Computed values

Q: What does ωB97M-V//ωB97X-D3(BJ) give for the gas-phase ligand exchange Sc(Me-amd)Cp2 + BH3 → ScHCp2 + BH2N(C(CH3)(NCH3))(CH3) (Me-amd: N,N'-dimethylacetamidinate) (remark: not checked against measurements)?
A: The enthalpy change of the reaction at 298 K is 55.7 kJ/mol, the Δ_rG(100 °C, 1 bar) is 46.5 kJ/mol, the Δ_rG(200 °C, 1 bar) is 43.6 kJ/mol, the Δ_rG(300 °C, 1 bar) is 40.7 kJ/mol and the Δ_rG(400 °C, 1 bar) is 37.7 kJ/mol.

Task: estimate the PBEsol at r²SCAN's lattice result for calcium on the gallium site neighboring beryllium on the gallium site in monoclinic gallium sesquioxide (charge 0, at a 6-fold site of Ga and a 4-fold site of Ga, C1 symmetry).
Answer: average Be–O bond length over 2 bonds to the defect Be 1.576 Å and bond length r(O–O) in the defect center 1.497 Å

Task: estimate the DD-PBE0 on HSE06 geometries result for Ca on Zr's site next to Cl on O's site in monoclinic ZrO2 (space group P21/c) (charge -2, spin 1/2, on the O site with 3 Zr at a mean 2.09 Å, about C1 symmetry, nucleus: Zr with 6 O at 2.05 to 2.29 Å and 1 Cl at 2.47 Å, with the most spin) (remark: hardly checked against measurements for such a metal; the orbital term is left out, and may be large; the isotropic part lacks core polarization).
Answer: anisotropic component (A∥ − A_iso)/2 of the ⁹¹Zr hyperfine tensor -9.84 MHz

Task: estimate the DFT-PBEsol result for cleavage through a sheet of Bi on Co sites in the (0001) plane of Co (space group P63/mmc) (4.78 Bi per nm² or 1 per 4 primitive cells of the plane, neutral cell, cut between atomic planes 1.98 Å apart).
Answer: decohesion stress at 2.2 Å opening without atomic relaxation 3.86 GPa

Task: estimate the hybrid DFT (HSE06) result for V_O–H complex near the a-Hf0.5Zr0.5O2/a-SiO2 interface (0.3 Å into the amorphous Hf0.5Zr0.5O2 from interface 1) (remark: one site in one model; includes a wider rearrangement of the stack; its depth differs with its charge; this method missed its lab check).
Answer: thermodynamic transition level ε(+1/-1) relative to the valence band maximum of amorphous Hf0.5Zr0.5O2 3.96 eV

Task: estimate the r²SCAN ΔSCF on r²SCAN+rVV10 geometries result for a C atom (in C8H12Pt; bonded to H, 2 C and Pt) of reacted Pt(MeCp)Me3 (split into C9H15Pt (on N and Si) and H (on N)) on bare β-Si3N4(0001) (coverage 0.67 per nm²) (remark: its lab check passed, but had no case like this; the surface is metastable, as it has a lower form; other products may be lower; less sure, as electrons probably drifted into a level that the hole pulls down).
Answer: C 1s binding energy (referenced to the vacuum level of the adsorbate-free surface, calibrated to one measured line) 291.21 eV

Q: What does ωB97M-V/SMD//B3LYP-D4 give for the oxidative reaction between the HO2⁻ ion and the Si–H bond of SiH(SiH3)2–H (a molecular model of silicon) in aqueous medium (4 further explicit waters, etchant at 1 mol/L, multistep oxidation) (remark: this method missed its lab check)?
A: The gas-phase electronic contribution to the activation free energy at 25 °C is -32.7 kJ/mol, the implicit solvation contribution to the free energy barrier at 25 °C is 67.7 kJ/mol, the zero-point correction to the Gibbs free energy barrier at 25 °C is 0.6 kJ/mol, the thermal enthalpy contribution to ΔG‡ at 25 °C is 2.8 kJ/mol and the entropy correction (-TΔS) to the Gibbs activation energy at 25 °C is 44.9 kJ/mol.

Q: What does HSE06-D3(BJ)//r²SCAN+rVV10 give for the reaction HfH3* + F* + H2(g) → HfH4* + HF(g) at the added Hf atom (originally bonded to 6 F) on HfF4 (100) with one HfF4 unit added (1.52 nm² cell) (remark: not checked against measurements)?
A: The energy of reaction for ligand uptake is 1.02 eV.

Q: What does DFT (r2SCAN) give for an ordered alloy with Ga substituting for 1 of 16 Cu atoms in copper (Cu) (space group Fm-3m) (neutral Cu15Ga cell of symmetry Im-3m, in tension along [110], other stresses relaxed)?
A: The d(Cu–Cu) (most elongated Cu–Cu bond, tensile strain ε = 7.5%) is 2.753 Å, the d(Cu–Cu) (most elongated Cu–Cu bond, tensile strain ε = 8.1%) is 2.769 Å, the d(Cu–Cu) (most elongated Cu–Cu bond, tensile strain ε = 8.8%) is 2.786 Å and the d(Cu–Cu) (most elongated Cu–Cu bond, tensile strain ε = 10%) is 2.818 Å.

Q: What does r²SCAN on HSE06 geometries give for the fluorine interstitial neighboring niobium on the hafnium site in monoclinic hafnium(IV) oxide (charge +1, spin 1/2, about C1 symmetry, nucleus: Hf with 7 O at 2.06 to 2.27 Å and 1 F at 2.23 Å, 2.2 Å from the atom with the most spin) (remark: the isotropic part lacks core polarization)?
A: The ¹⁷⁷Hf isotropic hyperfine parameter a_iso is -8.53 MHz and the dipolar ¹⁷⁷Hf hyperfine coupling constant T (A∥ = a_iso + 2T) is 1.03 MHz.

Task: estimate the HISS result for Zn on In's site next to a vacancy of In in bixbyite In2O3 (space group Ia-3) (on the In site with 6 O neighbours at a mean 2.18 Å and the In site with 6 O neighbours at a mean 2.19 Å, net spin 2 μB at charge 0 and 1 μB at charge -1) (remark: a lower electronic state was found; such values missed their lab check).
Answer: vertical optical transition energy for electron ionization at q = -1 3.20 eV

Task: estimate the LAK on r²SCAN geometries result for an O atom (bonded to 3 In and 1 Zn; 3.46 Å from the defect) at interstitial H (charge -1; as H on metal; nearest metals Zn at 1.6 Å, In at 2.0 Å, In at 2.7 Å, Ga at 3.1 Å and In at 3.4 Å) in amorphous In-Ga-Zn oxide (In:Ga:Zn = 3:1:1) (remark: such values missed their lab check; a learned potential made the glass; usually not the lowest form at this charge; the sign means little, as η is near 1).
Answer: electric quadrupole coupling constant C_Q of the O-17 nucleus -2.21 MHz

Q: What does PBEsol on r²SCAN geometries give for molybdenum diffusion by exchange with a vacancy in zirconium(IV) carbide (ZrC) (space group Fm-3m) (on Zr's site, paired with a vacancy of Zr) (remark: the same calculation in r2SCAN missed its lab check; a lower path may be missing)?
A: The activation energy of diffusion at a fixed vacancy concentration is 4.99 eV.

Task: estimate the harmonic transition-state theory on RPBE//rev-vdW-DF2 result for the reaction AlH3(N(CH3)3)* → AlH2(N(CH3)3)* + H* on Al-terminated θ-CuAl2(001) precovered with 21.9 Cu per nm² (1.46 nm² cell) (remark: the surface itself rearranges; the layer rearranges into a lower form than its reference; an adsorbed state may be short-lived; it may split as it lands; the layer has a lower arrangement that the search missed; counts from the reactant's rearranged layer; the layer is metastable; may be too fast, as any rise to the separated fragments isn't counted).
Answer: log10 of the forward rate coefficient in s⁻¹ at 200 °C 12.1, log10 of the forward rate coefficient in s⁻¹ at 300 °C 12.2 and log10 of the forward rate coefficient in s⁻¹ at 400 °C 12.4

Q: What does r²SCAN + harmonic transition-state theory give for a Si dangling bond (backed by two O and one Si) near the interface of SiO2 on Si0.75Ge0.25(110) strained to Si (1.4 Å into the amorphous SiO2 from interface 1, total charge 0, reaction: Si-H + HCl → Si-Cl + H2) (remark: one path at one site in one model; the products have a lower arrangement; only H's modes are counted; no tunnelling; not checked against measurements)?
A: The kinetic isotope effect on the reverse rate constant, k_H/k_D, at 125 °C is 2.0 and the kinetic isotope effect on the reverse rate constant, k_H/k_D, at 400 °C is 1.9.

Q: What does HISS give for amorphous InGaZnO4 with one O atom replaced by N (at an O site originally bonded to Ga at 1.92 Å, Zn at 2.00 Å, Ga at 2.11 Å, In at 2.25 Å, Fermi level at the conduction band minimum, against ½N2 and ½O2) (remark: a learned potential made the glass; not checked against measurements, and a related check on crystals missed; one site in one model; includes a lasting rearrangement of the glass)?
A: The charged-state formation energy (q = -1) is 3.10 eV.

Task: estimate the DFT (r2SCAN) result for the hydrogen interstitial neighboring hafnium on the aluminum site in rhombohedral lanthanum aluminium oxide (space group R-3c) (charge 0, C1 symmetry, further mode above the host's phonon bands: the only one, largest on an O with 1 Al, 1 Hf and 3 La as neighbours).
Answer: harmonic wavenumber 843 1/cm

Task: estimate the transition-state theory on RPBE//r²SCAN+rVV10 result for the reaction O-ZnMe* + NH3 → O-Zn(NH2)* + CH4 (co-reactant's ligand exchange; following O-H* + ZnMe2 → O-ZnMe* + CH4; the grafted Zn is bonded to one O of the surface) on hydroxylated α-cristobalite SiO2(101) (single silanols, 4.9 OH/nm²) (1.63 nm² cell) (remark: r2SCAN+rVV10 missed its lab check on barriers).
Answer: common logarithm of the reaction rate in s⁻¹ per open site under 1 Torr of reactant gas at 100 °C -8.0, common logarithm of the reaction rate in s⁻¹ per open site under 1 Torr of reactant gas at 200 °C -5.9, common logarithm of the reaction rate in s⁻¹ per open site under 1 Torr of reactant gas at 300 °C -4.6, common logarithm of the reaction rate in s⁻¹ per open site under 1 Torr of reactant gas at 400 °C -3.6, log10 of the rate constant (s⁻¹) for reaction from the adsorbed state at 100 °C -1.9 and log10 of the rate constant (s⁻¹) for reaction from the adsorbed state at 200 °C 1.0

Q: What does DFT (r2SCAN) give for the oxygen interstitial in tungsten mononitride (WN) (space group Pm-3m) (most stable site, O takes a site of N and pushes that atom out, O next to 4 W, host N displaced off the lattice sites, O taken from O2 gas) (remark: not checked against measurements; the lowest interstitial has a host atom off its site, which may take a high barrier to reach; in the undisturbed crystal it would dissolve less, bind to vacancies much more strongly and perhaps move faster)?
A: The heat of solution without zero-point correction is -2.15 eV and the dissolution energy including zero-point vibrational energy is -2.11 eV.

Task: estimate the DFT (r2SCAN) result for the lithium interstitial neighboring copper on the zinc site in wurtzite zinc monoxide (charge 0, Cs symmetry, local vibrational mode: the highest of 7, mostly of atoms other than the defect's Li).
Answer: mode KE fraction on one nearby O 0.57, fractional contribution to the mode kinetic energy from a Cu neighbour 2.19 Å away from the Li of the defect 0.20 and fractional contribution to the kinetic energy of the mode from one oxygen atom located 2.13 Å from the defect lithium 0.14

Task: estimate the r²SCAN on r²SCAN+rVV10 geometries result for intact adsorbed thiophene on bare anatase-phase TiO2 (101) substrate (coverage 0.86 per nm²).
Answer: vacuum-level shift upon adsorption (vs. the adsorbate-free surface) -0.42 eV

Task: estimate the RPBE result for oxygen vacancy near the a-La2O3/a-SiO2 interface (0.3 Å into the amorphous SiO2 from interface 1, total charge 0, reaction: the O vacancy + H2 → 2 H on its cations) (remark: one path at one site in one model; the H2 is bound to the site; not checked against measurements).
Answer: E_a,rev 0.76 eV

Q: What does TASK give for interstitial O near the interface of SiO2 with the ±c faces of 4H-SiC (3.1 Å into the amorphous SiO2 from interface 1, the Si face, (0001), of 4H-SiC against SiO2, bonded to 1 O + 1 Si at charge 0, bonded to 2 Si at charge -2) (remark: one site in one model; the same calculation in HSE06 missed its lab check)?
A: The U_eff (q = -1) is 0.08 eV.

Q: What does HSE06-D3(BJ)//r²SCAN+rVV10 with a ωB97M-V cluster correction give for the etch step (*Ge)(*GeH)2GeH + H2(g) → (*GeH)2GeH2 + *GeH (H2 breaking the Ge-Ge back bond) on (110) surface of germanium with every outermost atom terminated by a single hydrogen atom (1.36 nm² cell) (remark: not checked against measurements)?
A: The ΔE_ads prior to reaction (< 0 when bound) is -0.04 eV and the reaction energy from separated reactants to product is 0.57 eV.

Q: What does harmonic transition-state theory on RPBE//rev-vdW-DF2 give for the dissociation step *SiF3N(CH3)2 → *N(CH3)2 + *SiF3 on the (0001) facet of Ti5Si3 terminated by both Si and Ti (remark: the program warned about an electronic state)?
A: The log10 of the forward rate coefficient in s⁻¹ at 200 °C is 8.1, the log10 of the forward rate coefficient in s⁻¹ at 300 °C is 9.0, the log10 of the forward rate coefficient in s⁻¹ at 400 °C is 9.7, the 300 °C reverse rate constant per site at unit coverages, log10(k/s⁻¹) is 3.9 and the log10 of the reactive sticking coefficient at 300 °C is -4.3.

Q: What does RPBE//rev-vdW-DF2 give for Si2Cl6* dissociation to SiCl2SiCl3* + Cl* on the (111) face of Si-terminated C54 TiSi2 carrying 8.8 Cl per nm² (1.36 nm² cell) (remark: the layer has a lower arrangement that the search missed; the surface itself rearranges; counts from the reactant's rearranged layer; the search may have missed a lower arrangement of the layer; may include a further rebuilding of the surface; it binds differently on the clean surface)?
A: The change in apparent activation energy relative to the clean surface, both measured from the gas phase is 2.18 eV.

Q: What does r²SCAN with HSE06 band edges give for the platinum interstitial in cubic boron monophosphide (remark: a lower state may be missing; spin-orbit coupling matters here, and is left out; less sure for a partly filled d or f shell)?
A: The charge-state transition level (+1/0) referenced to the VBM is 0.53 eV and the charge-state transition level (+1/0) under the CBM is 1.43 eV.

Q: What does PBEsol ΔSCF on r²SCAN+rVV10 geometries give for a C atom (in C2H6AlO; bonded to 3 H and O) of the adsorbed product of the step O-AlMe2* + H2O2 → O-AlMe(OMe)* + H2O (earlier: AlMe3 monomer binds at O-H and loses Me as CH4) on hydroxylated (0001) surface of α-Al2O3 with a bridging OH density of 15.3 nm⁻² (coverage 0.73 per nm²) (remark: not checked against measurements; the product may have lower forms)?
A: The C 1s core-level shift with respect to C bound to 3 H and Al in gaseous TMA is 0.88 eV.

Q: What does r²SCAN+rVV10//rev-vdW-DF2 give for SiH2I2* → SiH2I* + I* on the Si-terminated NiSi2(111) surface with 1.7 PF3/nm² preadsorbed (1.15 nm² cell) (remark: not checked against measurements; an adsorbed state may be short-lived)?
A: The ΔE of reaction with adsorbates at infinite separation is -1.39 eV.

Q: What does B2GP-PLYP-D3(BJ)//ωB97X-D3(BJ) give for the gas-phase ion-pair formation e⁻ + CrO2H(NMe2) → Cr(O)H(NMe2)⁺ + O⁻ + e⁻ (remark: not checked against measurements; the double hybrid and the other functionals disagree)?
A: The thermochemical threshold at 0 K is 14.28 eV.

Task: estimate the ωB97X-D3(BJ) result for the vapor-phase oxidative addition (OA) step IrCl3 + SiH2Cl2 → IrH(SiHCl2)Cl3.
Answer: Ir partial charge in the first reactant (Hirshfeld scheme) 0.28 e, reacting Si-H bond distance in reactant 2 1.47 Å, Mayer's bond order for the reacting silicon-hydrogen bond in the second-listed reactant 0.94 and charge on the silicon centre in the second reactant by Hirshfeld partitioning 0.35 e

Task: estimate the harmonic transition-state theory on RPBE//rev-vdW-DF2 result for the reaction Hf(HN(CH3)2)(N(CH3)2)Cp(NH)* → Hf(N(CH3)2)Cp(NH)* + HN(CH3)2* on Hf/N-terminated HfN(100).
Answer: log10 of the forward rate coefficient in s⁻¹ at 200 °C 13.0, log10 of the forward rate coefficient in s⁻¹ at 300 °C 13.1, log10 of the forward rate coefficient in s⁻¹ at 400 °C 13.1 and 300 °C reverse rate constant per site at unit coverages, log10(k/s⁻¹) 0.3